Computed values

compound & space group & system & theory & remark & result \\
\hline
Bi2Ti6N & - & film, in (0001) orientation,, thickness: approx. 14 Å, indexing: ordered cell & MGGAC & - & calculated band gap 0.0 eV \\
Ni7Nb & P-6m2, hexagonal & - & r²SCAN & - & cell parameter a 5.048 Å; unit-cell parameter c 4.077 Å \\
PtTeCl2 & P21/m & O substituting for Cl (1-fold site), 1 in 16 & r²SCAN+rVV10 & - & cell parameter a 7.902 Å; lattice parameter b 3.713 Å; unit-cell parameter c 7.419 Å; ⟨d_NN⟩ at the dopant site 1.855 Å; relative variation of the volume per atom -0.087 % \\
(110) Zn5AuPd4 surface & P4/mmm, tetragonal & slab thickness = 4.1 Å & r²SCAN & - & mean nearest-neighbor separation 2.618 Å; film thickness measured between the outermost atomic centers 2.382 Å; shortest interatomic contact 2.604 Å \\
LaSeCl & Pnma & (100) surface, 7.5 Å film & HISS & - & calculated band gap 2.8 eV \\
InBi & P4/nmm & Si substituting for Bi, 12.5% Si & PBEsol & - & cell parameter a 4.846 Å; unit-cell parameter c 4.792 Å; mean dopant–neighbour distance over the 4 closest atoms 2.861 Å; relative variation of the volume per atom -3.605 % \\
GaAg2Ba4 & R-3m, rhombohedral & neutral vacant Ag site (Va(Ag)), supercell size: 28 atoms, reference: pure elements & HSE06 & doubtful: it includes the strain energy of another functional's geometry & ΔE_f 0.6 eV \\
Hf2Ta2CN3 & P-3m1 & - & r²SCAN & - & cell parameter a 3.077 Å; unit-cell parameter c 10.91 Å; density ρ 14.34 g/cm³; mean nearest-neighbor separation 2.234 Å; shortest interatomic contact 2.221 Å \\
Zr5HfN6 & P-6m2, hexagonal & Sc replacing Zr (Sc(Zr)) (site 1 of 3), sublattice concentration 1/20 & SG4 & doubtful: it includes the strain energy of another functional's geometry & ΔE_sub 0.0 eV \\
weberite-type Ag2Te2O7 & - & Nb replacing Te (Nb(Te)) (site 2 of 2), sublattice concentration 1/8 & optB88-vdW & doubtful: it includes the strain energy of another functional's geometry & ΔE_sub -7.6 eV \\
(110) V3SrO8 surface & C2/m, monoclinic & slab thickness = 4.7 Å & HSE06 & doubtful: it includes the strain energy of another functional's geometry & surface formation energy 0.4 J/m2 \\
(111) In2Rh surface & Fm-3m, cubic & slab thickness = 7.2 Å & WC+SOC & - & density of states within about 0.2 eV of the Fermi energy 0.639 states/eV per atom \\
Y3PBi2 & P-3m1, trigonal & neutral vacant Y site (Va(Y)) (next to 3 Bi and 3 P), 24 atoms/cell & r²SCAN & - & average displacement of first-nearest-neighbor atoms away from the defect site 0.002 Å; largest host-atom relaxation distance 0.148 Å \\
Zn3Hg2S3Se2 & R3m, rhombohedral & neutral vacant Zn site (Va(Zn)) (site 1 of 3), supercell size: 40 atoms, reference: pure elements & optPBE-vdW & doubtful & ΔE_f 2.2 eV \\
(101) InCo2Nb2 surface & P4/mbm, tetragonal & slab thickness = 7.0 Å & BLYP & - & calculated band gap 0.0 eV \\
Co4IrZr & F-43m, cubic & neutral vacant Ir site (Va(Ir)), supercell size: 24 atoms, reference: pure elements & TM & - & ΔE_f 3.1 eV \\
Sb4SiSe7S & R3m, rhombohedral & - & PBEsol & doubtful & average electron effective mass 0.21 m_e \\
Ga2AlP3 & P3m1 & In substituting for Al (site 1 of 2), 1 in 8 & r²SCAN & doubtful: it includes the strain energy of another functional's geometry & ΔE_sub 0.9 eV \\
(11-20) Ga3InN2As2 surface & R3m, rhombohedral & slab thickness = 5.4 Å & HSE12s+SOC & - & calculated band gap 1.0 eV \\
Ga2AgAsSe2 & I-4m2, tetragonal & - & BLYP & - & calculated band gap 0.0 eV \\
LaRuIrAsP & C2221 & - & r²SCAN+SOC & - & average volume per atom 19 A^3/atom \\
Mo14NbTi & Cmmm, orthorhombic & - & r²SCAN+D3(BJ) & - & density of states within about 0.4 eV of the Fermi energy 0.522 states/eV per atom \\
Au2SrP & I-4m2, tetragonal & - & r²SCAN & - & density of states within about 0.4 eV of the Fermi energy 0.393 states/eV per atom \\
(001) MgCaGe surface & P4/nmm, tetragonal & slab thickness = 14.6 Å & LDA & - & valence band maximum below the vacuum level 2.3 eV \\